Within rev-vdW-DF2//r2SCAN+rVV10, the reaction O-H* + Ru(C6H6)(chd) → O-Ru(chd)(C6H6·H)* (Ru(C6H6)(chd) = (benzene)(1,3-cyclohexadiene)ruthenium) on amorphous MoO3 with an OH density of 4.1 nm⁻², as a model of native Mo oxide (1.46 nm² of surface per supercell) (remark: not checked against measurements; one patch of a glass that a learned potential made) is found to have a reaction energy (from the separated reactants to the adsorbed products) of -1.05 eV.
Within a collision-limit estimate on r2SCAN-D4//PBE0-D3(BJ), the gas-phase reaction SiMe3(NHMe) → SiMe3 + NHMe (remark: not checked against measurements) is found to have a log10 of an upper bound on the high-pressure rate constant in s⁻¹ (200 °C) of -24.2, a log10 of an upper bound on the high-pressure rate constant in s⁻¹ (300 °C) of -16.7 and a log10 of an upper bound on the high-pressure rate constant in s⁻¹ (400 °C) of -11.5.
Within r²SCAN, a Zn atom (bonded to 4 O and 1 H; to 4 O without the defect; 1.72 Å from the defect) at an O vacancy holding two H (charge 0; as two H on metals; the missing O was bonded to 1 Ga and 3 Zn; nearest metals Zn at 1.7 Å, Zn at 1.9 Å, Zn at 2.5 Å, Ga at 3.1 Å and In at 3.4 Å) in a-InGaZnO4 (remark: such values missed their lab check; a learned potential made the glass) is found to have a quadrupole coupling C_Q of ⁶⁷Zn of 21.9 MHz and a field-gradient asymmetry η of 0.15.
Within r2SCAN+rVV10, the reaction HfI4 → HfI3* + I* at a full inhibitor layer of pyridine (bound by pyridine → pyridine*; 2.5 per nm²), less one molecule per cell, on bare Ru(0001) surface (1.57 nm² of surface per supercell) (remark: other bonds change too; the inhibitors move aside, over an unknown barrier) is found to have a Bader charge of the reacting Ru atom at the transition state of 0.01 e, a Bader charge of the reacting Hf atom at the transition state of 1.68 e and a Bader charge of the reacting I atom at the transition state of -0.36 e.
the reaction Mo(CH3NCH2)(N(CH3)2)* → Mo(N(CH3)2)* + CH3NCH2* on Mo(111) was studied in r2SCAN+rVV10//rev-vdW-DF2 (remark: this method puts whole depositions too far uphill), where its reaction energy (each species adsorbed separately) equals -0.04 eV.
Within r2SCAN with HSE06 band edges, Cl in an interstitial position in GaAl7N8 (Cm, #8) (ordered alloy) (remark: a lower state may be missing) is found to have a zero phonon line (hole capture at charge -1) of 3.23 eV, a relaxation energy (hole capture at charge -1) of 2.09 eV and an emission width at 300 K (hole capture at charge -1) of 0.82 eV.
Within r²SCAN, the P21/c monoclinic phase of HfO2 with Yb dopants at 18.8% of cation sites and charge-neutralizing O vacancies at 4.69% of sites (zero stress, one Hf26Yb6O61 special quasirandom structure (SQS)) (remark: not checked against measurements; the polar phase is strongly distorted; a more distorted form of the stress-free polar phase is lower) is found to have an energy relative to the polar Pca21 phase of -29.0 meV per formula unit.
La on Si's site in 3C-SiC (F-43m) (neutral, 1 unpaired electron) was studied in PBEsol (remark: from a small supercell, whose images affect the defect strongly; sensitive to a small gap between the defect's levels), where its stretching force constant between La and C (the nearest C) equals 8.4 eV/Å² and its stretching force constant between La and C (the 2nd to 4th nearest C) equals 10.3 eV/Å².
Substitutional In in Ge (defect charge -1, concentration 1e20 cm⁻³, carrier-phonon scattering not included) was studied in PBEsol (partly with r2SCAN force constants) + T-matrix and Boltzmann transport (remark: the same calculation in r2SCAN missed its lab check on dopants that give free carriers; the host's gap nearly or wholly closes in this functional), where its mean phonon-defect scattering rate from the force-constant change alone (0.5 THz) equals 0.017 ns⁻¹, its mean phonon-defect scattering rate from the force-constant change alone (1 THz) equals 0.33 ns⁻¹, its mean phonon-defect scattering rate from the force-constant change alone (1.5 THz) equals 6.6 ns⁻¹, its mean phonon-defect scattering rate from the force-constant change alone (2 THz) equals 63 ns⁻¹, its mean phonon-defect scattering rate from the force-constant change alone (3 THz) equals 32 ns⁻¹ and its mean phonon-defect scattering rate from the force-constant change alone (4 THz) equals 1.1 ns⁻¹.
The (10-11) surface of Ti5Si3 (P63/mcm) (outer planes as cut: TiSi/Ti/Si/Ti2 at depths of 0.0/0.3/0.4/1.0 Å) was studied in r2SCAN+rVV10//rev-vdW-DF2 (remark: not checked against measurements), where its work function equals 4.06 eV. Experimentally, Ti5Si3 (P63/mcm) has a work function of 3.71 eV.
Within HSE06 on r2SCAN+rVV10 geometries, a freestanding (001)-oriented tetragonal HfO2 (P42/nmc) thin film with a thickness of 6 cation layers (orientation given for a 3.6 × 3.6 × 5.2 Å bulk cell, excess oxygen bound as peroxide, 1 O per 25 Å² cell on each surface) (remark: this method missed its lab check; it may have no barrier to the lower form; only metastable; the k-mesh can miss a band edge) is found to have an ionisation energy (from the bulk band edge, face with the higher vacuum level) of 9.06 eV and an ionisation energy (from the bulk band edge, face with the lower vacuum level) of 8.94 eV.
a near-interface H interstitial at Al2O3 on GaN(0001) (4.6 Å into amorphous Al2O3 from interface 2, N face (000-1) of GaN against Al2O3, bonded to 1 O at charge +1 and to 1 Al at charge -1) was studied in HISS (remark: one site in one model; a metastable level in HSE06; the same calculation in HSE06 missed its lab check), where its transition level above valence band of GaN (0/-1) equals 1.54 eV.
SiH2I2 on α-cristobalite SiO2(101) with 4.9 single silanols per nm² (coverage 0.61 × 10¹⁴ cm⁻², molecular state) was studied in ωB97M-V//r2SCAN+rVV10 (remark: the same calculation in r2SCAN+rVV10 missed its lab check), where its adsorption energy (negative if bound) equals -0.55 eV.
Within RPBE//r2SCAN+rVV10, the ligand transfer O* + NbF5 → O-NbF4* + F*, which hands F to a top W atom (originally bonded to 5 O) on bare m-WO3(001) surface (periodic surface cell, 1.08 nm² in area) (remark: not checked against measurements) is found to have an adsorption energy before reaction (negative if bound) of -0.13 eV and a reaction energy (from the separated reactants to the product, at the best site found) of 1.24 eV.
a single ruthenium adatom on the (111) surface of rhodium with quarter-monolayer iodine coverage was studied in PBEsol (remark: the adatom is metastable, as it's lower once it enters or rearranges the surface; functionals disagree on its spin; the added element's arrangement is assumed), where its distance to the nearest Rh atom (at its lowest site) equals 2.38 Å, its height above the clean surface's outermost atom (at its lowest site) equals -0.23 Å, its Bader charge (at its lowest site) equals 0.15 e and its magnitude of its Hirshfeld spin moment (at its lowest site) equals 0.00 μB.
Within r2SCAN-D4//ωB97X-D3(BJ), the gas-phase dissociative ionization e⁻ + GaI3 → GaI2 + I⁺ + 2 e⁻ (remark: not checked against measurements) is found to have a thermochemical threshold energy at 0 K of 13.11 eV.
antipolar orthorhombic (Pbca) ZrO2 with Y on 6.25% of the cation sites and Nb on 6.25% of the cation sites (clamped to the polar phase's (001) plane at -2% biaxial strain, in its own lowest orientation, one quasi-random Zr28Y2Nb2O64 cell) was studied in PBEsol (remark: not checked against measurements), where its energy relative to the polar Pca21 film equals -37.4 meV per formula unit.
The removal of one surface atom as Cu(g) on Cu(110) surface carrying 8.4 adsorbed nitrogen atoms per nm², with no termination before adsorption (periodic surface cell, 0.72 nm² in area) was studied in rev-vdW-DF2//r2SCAN+rVV10 (remark: not checked against measurements; a rebuilt layer, which a real surface needn't reach; an upper bound), where its removal energy (at the easiest site found, with any ligands taken from the surface) equals 3.67 eV.
Within harmonic transition-state theory on r2SCAN+rVV10//rev-vdW-DF2, the breakup of surface-bound CH3NCH2 into surface-bound CH3NCH and H fragments on (021)-oriented, Si-terminated C49 TiSi2 (crystal axes chosen so that a < c < b) (remark: the same calculation in rev-vdW-DF2 missed its lab check on barriers) is found to have a log10 of the forward rate constant in s⁻¹ (200 °C) of 7.5, a log10 of the forward rate constant in s⁻¹ (300 °C) of 8.5, a log10 of the forward rate constant in s⁻¹ (400 °C) of 9.2, a log10 of the backward rate constant in s⁻¹ (300 °C, per site at unit coverages) of 5.7 and a log10 of the reaction probability per collision from the gas (300 °C) of 0.0.
Within ωB97X-D3(BJ), gaseous CoClBr⁻ (triplet, anion of: bromochlorocobalt) is found to have a Hirshfeld charge on the Co atom of -0.10 e, a Hirshfeld charge on the Cl atom of -0.45 e, a Hirshfeld charge on the Br atom of -0.46 e, a Hirshfeld spin population on the Co atom of 1.93, a Hirshfeld spin population on the Cl atom of 0.04 and a Hirshfeld spin population on the Br atom of 0.03.
Within r2SCAN on r2SCAN+rVV10 geometries, a surface O atom (bonded to 2 Al, and to Hf of the adsorbate; 0.2 Å above the adsorbate-free surface's top heavy atom; one of 2 alike) beside reacted HfCl4 (split into Cl3Hf (on Al and O) and Cl (on Al)) on bare amorphous Al2O3 (coverage 0.90 per nm²) (remark: one small patch, and a learned potential made the glass; other products may be lower) is found to have a Bader charge of O (ground state) of -1.53 e, a Bader charge of O (with the core hole, counting its charge) of -0.89 e and a range of the initial-state O 1s shifts over the like atoms (highest less lowest) of 0.12 eV.
C on Si's site next to P on Si's site in beta-Si3N4 (P63/m) (charge 0, spin 1/2, about C1 symmetry, nucleus: N with 1 C at 1.44 Å and 2 Si at 1.75 to 1.76 Å, 1.44 Å from the atom with the most spin) was studied in r2SCAN on HSE06 geometries (remark: in a test radical the isotropic part was over 25% off the all-electron value), where its isotropic ¹⁴N hyperfine coupling a equals -0.31 MHz and its axial ¹⁴N hyperfine coupling b (A∥ = a + 2b) equals 3.00 MHz.
Ge–H bond rupture by F⁻(aq) in the Ge model cluster GeH(GeH3)2–H (with 4 extra water molecules treated explicitly, 1 mol L⁻¹ etchant, direct pathway involving no adduct) was studied in PBE0-D3(BJ)/SMD//B3LYP-D4 (remark: this method missed its lab check; ωB97M-V's barriers for Ge and SiGe are far above those from measured etch rates), where its Gibbs energy barrier at 25 °C (largest rise from the reactants or any minimum reached first) equals 161.7 kJ/mol and its log10 of the Eyring rate per bond in s⁻¹ (25 °C, 1 mol/L of etchant) equals -15.5.
Within ωB97M-V//ωB97X-D3(BJ), the unimolecular decomposition of Si2H3(g) to SiH2Si(g) and H(g) (parent molecule: disilenyl radical) (remark: not checked against measurements) is found to have a bond dissociation energy at 0 K of 2.77 eV.